Calculated properties

According to DFT (r2SCAN), SrTb2O4 [Pnma] (at 300 K) has a lattice thermal conductivity within one 100 nm grain (a) of 1.9 W/(m K), a lattice thermal conductivity within one 100 nm grain (b) of 5.1 W/(m K) and a lattice thermal conductivity within one 100 nm grain (c) of 1.9 W/(m K).
According to DFT (r2SCAN), MnSr2N3 [Cmce] (at a temperature of 600 K) has a lattice thermal conductivity within one 100 nm grain (a) of 2.1 W/(m K), a lattice thermal conductivity within one 100 nm grain (b) of 1.4 W/(m K) and a lattice thermal conductivity within one 100 nm grain (c) of 1.7 W/(m K).
At the DFT (r2SCAN) level, K2NiP2 [Cmcm] (at 300 K) shows a lattice thermal conductivity within one 100 nm grain (a) of 1.2 W/(m K), a lattice thermal conductivity within one 100 nm grain (b) of 0.89 W/(m K) and a lattice thermal conductivity within one 100 nm grain (c) of 1.9 W/(m K).
According to r2SCAN+rVV10, CrAlS3 [Cmc21] (at a temperature of 600 K) has a lattice thermal conductivity within one 100 nm grain (a) of 11 W/(m K), a lattice thermal conductivity within one 100 nm grain (b) of 0.54 W/(m K) and a lattice thermal conductivity within one 100 nm grain (c) of 7.0 W/(m K).